First-principles data

Zr5Zn [P4/mmm, no. 123] by DFT (PBEsol) => bulk elastic modulus 100 GPa
MoNi8 [I4/mmm, no. 139] by MACE-MPA-0 (machine-learned potential) => bulk elastic modulus 211 GPa
ZrPt4Hg2Au2 [Imm2, no. 44] by MACE-MPA-0 (machine-learned potential) => bulk elastic modulus 166 GPa
Sc4Pd2Ag [R-3m, no. 166] by PET-OMat-S (machine-learned potential) => bulk elastic modulus 80 GPa
Sr6RhGa2 [P-62m, no. 189] by DFT (PBEsol) => bulk elastic modulus 27 GPa
ordered AlP0.25As0.25Sb0.5 [P3m1, no. 156] by PET-OMAD-S+D3(BJ) (machine-learned potential) => bulk elastic modulus 65 GPa
MnRhCoSi [F-43m, no. 216] by MACE-MPA-0 (machine-learned potential) => bulk elastic modulus 206 GPa
Ga6N3P2As [C222, no. 21] by DFT (PBEsol) => bulk elastic modulus 118 GPa
Ba2MgP2 [Cmc2_1, no. 36] by DFT (PBEsol) => bulk elastic modulus 41 GPa
Zr2Ta3Ir [P6_3/mmc, no. 194] by MACE-MPA-0 (machine-learned potential) => bulk elastic modulus 161 GPa
CsRu2P2 [I4/mmm, no. 139] by r2SCAN meta-GGA => bulk elastic modulus 58 GPa
Nb2CrMn [Fm-3m, no. 225] by PET-OMat-S (machine-learned potential) => bulk elastic modulus 201 GPa
Pd3AuSn6 [R-3m, no. 166] by DFT (PBEsol) => bulk elastic modulus 97 GPa
Pd3Cu3Au2 [Cmmm, no. 65] by PET-OMAD-S (machine-learned potential) => bulk elastic modulus 169 GPa
Nb3VRh4In2 [Amm2] by PET-MAD-S 1.6 (machine-learned potential) => bulk elastic modulus 168 GPa
Mg2La3Pt2AuIn [Amm2, no. 38] by DFT (PBEsol) => bulk elastic modulus 80 GPa